DFT results

vdW-DF-cx predicts that SnH3BrClF (Pnma) has a calculated smallest direct gap of 2.527 eV.
WC predicts that CsNbO3 (P4mm) has a calculated smallest direct gap of 2.636 eV.